Calculated properties

crystal; symmetry; theory; result
TaVMoFe; F-43m; r2SCAN; "Ta 5d partial density of states at the Fermi level per eV per Ta atom 0.42; V 3d partial density of states at the Fermi level per eV per V atom 0.61; Mo 4d partial density of states at the Fermi level per eV per Mo atom 0.33; Fe 3d partial density of states at the Fermi level per eV per Fe atom 0.60"
NiYb₃; Pnma, #62; r2SCAN; "Yb 5d partial density of states at the Fermi level per eV per Yb atom 0.39; Yb 4f partial density of states at the Fermi level per eV per Yb atom 0.62; Ni 3d partial density of states at the Fermi level per eV per Ni atom 0.26"
Ga₂Yb; P6₃/mmc, #194; r2SCAN; "Yb 5d partial density of states at the Fermi level per eV per Yb atom 0.20; Yb 4f partial density of states at the Fermi level per eV per Yb atom 0.48; Ga 4s partial density of states at the Fermi level per eV per Ga atom 0.007; Ga 4p partial density of states at the Fermi level per eV per Ga atom 0.078"
AlPdTi₂; Cmmm, #65; r2SCAN; "Ti 3d partial density of states at the Fermi level per eV per Ti atom 0.85; Pd 4d partial density of states at the Fermi level per eV per Pd atom 0.34; Al 3p partial density of states at the Fermi level per eV per Al atom 0.21"
Mg₂EuSi₂; I4/mmm, #139; r2SCAN; "Eu 5d partial density of states at the Fermi level per eV per Eu atom 0.50; Eu 4f partial density of states at the Fermi level per eV per Eu atom 0.53; Si 3p partial density of states at the Fermi level per eV per Si atom 0.31"
Ga₂PdY₅; Pbam, #55; r2SCAN; "Y 4d partial density of states at the Fermi level per eV per Y atom 0.70; Pd 4d partial density of states at the Fermi level per eV per Pd atom 0.10; Ga 4s partial density of states at the Fermi level per eV per Ga atom 0.015; Ga 4p partial density of states at the Fermi level per eV per Ga atom 0.39"
In₃Hf₅B; P6₃/mcm, #193; r2SCAN; "Hf 5d partial density of states at the Fermi level per eV per Hf atom 0.67; In 5s partial density of states at the Fermi level per eV per In atom 0.019; In 5p partial density of states at the Fermi level per eV per In atom 0.21; B 2p partial density of states at the Fermi level per eV per B atom 0.12"
In₂Pt₂Y; P3̄m1, #164; r2SCAN; "Y 4d partial density of states at the Fermi level per eV per Y atom 0.31; Pt 5d partial density of states at the Fermi level per eV per Pt atom 0.12; In 5s partial density of states at the Fermi level per eV per In atom 0.035; In 5p partial density of states at the Fermi level per eV per In atom 0.26"
Pr2NiGa12; P4/nbm; r2SCAN; "Pr 5d partial density of states at the Fermi level per eV per Pr atom 0.33; Ni 3d partial density of states at the Fermi level per eV per Ni atom 0.33; Ga 4s partial density of states at the Fermi level per eV per Ga atom 0.052; Ga 4p partial density of states at the Fermi level per eV per Ga atom 0.15"
Sn₄Mn₆ZrGe₂; P6/mmm, #191; r2SCAN; "Zr 4d partial density of states at the Fermi level per eV per Zr atom 0.79; Mn 3d partial density of states at the Fermi level per eV per Mn atom 1.17; Sn 5s partial density of states at the Fermi level per eV per Sn atom 0.038; Sn 5p partial density of states at the Fermi level per eV per Sn atom 0.32; Ge 4s partial density of states at the Fermi level per eV per Ge atom 0.025; Ge 4p partial density of states at the Fermi level per eV per Ge atom 0.23"
Cu₂Ni₄Sc; I4/mmm, #139; r2SCAN; "Sc 3d partial density of states at the Fermi level per eV per Sc atom 0.32; Ni 3d partial density of states at the Fermi level per eV per Ni atom 0.72; Cu 3d partial density of states at the Fermi level per eV per Cu atom 0.13"
Zn₂Ba₂F₉; Pnma, #62; r2SCAN; "Ba 5d partial density of states at the Fermi level per eV per Ba atom 0.009; Zn 3d partial density of states at the Fermi level per eV per Zn atom 0.56; F 2p partial density of states at the Fermi level per eV per F atom 0.28"